When platinous sulfide (P4₂/mmc, no. 131) (+0.75% shear, axes [110] and [001]) is calculated with GFN1-xTB (tight binding) (remark: doubtful: it relaxed to a cell whose proportions differ from the given one's by over 8%), the lowest optical-branch frequency at the BZ center (negative for an imaginary mode) is 76.00 cm^-1.
When CdHg6Te7 (R3m) (on the lattice of MgHg6Te7) is calculated with r²SCAN, the lowest optical-branch frequency at the BZ center (negative for an imaginary mode) is 13.05 cm^-1.
When Al2 As5 B2 Ga1 (R3m, no. 160) (fixed InAl₂B₂As₅ cell) is calculated with MACE-MPA-0 (machine-learned potential), the lowest optical-branch frequency at the BZ center (negative for an imaginary mode) is 48.71 cm^-1.
When Ag1 Al2 Na1 S4 (I-4, no. 82) is calculated with MACE-MPA-0+D3(BJ) (machine-learned potential), the lowest optical-branch frequency at the BZ center (negative for an imaginary mode) is 54.61 cm^-1.
When Mg3 Rh2 Sc3 (P-62m, no. 189) is calculated with PET-OMat-S (machine-learned potential), the lowest optical-branch frequency at the BZ center (negative for an imaginary mode) is 76.41 cm^-1.
When Ge1 In1 Sb1 (P6₃mc, no. 186) is calculated with PBEsol, the lowest optical-branch frequency at the BZ center (negative for an imaginary mode) is 49.10 cm^-1.
When Mg1 Nb2 Si2 (P4/mbm, no. 127) is calculated with PET-OMat-S (machine-learned potential), the lowest optical-branch frequency at the BZ center (negative for an imaginary mode) is 125.9 cm^-1.
We ran PBEsol on La2Zn2AsSbO2 (P4mm) and found that its lowest optical-branch frequency at the BZ center (negative for an imaginary mode) is 62.31 cm^-1.